Computed values

When rhombohedral Ni$_2$Sr$_2$Si (R-3m) is calculated with r2SCAN+rVV10, the energy of exfoliation is 53.0 meV Å⁻², the energy cost per atom of exfoliating a layer is 148 meV per atom, the exfoliation energy from a more stable stacking is 59.9 meV Å⁻², the single-layer electronic density of states at the Fermi energy is 0.65 per eV per atom and the work function W of the 2D sheet is 3.28 eV. When rhombohedral TeSe$_2$O$_6$ (R3) is calculated with r2SCAN+rVV10, the energy of exfoliation is 17.2 meV Å⁻², the energy cost per atom of exfoliating a layer is 42 meV per atom, the ionisation energy of the monolayer is 4.77 eV and the monolayer electron affinity χ is 2.64 eV.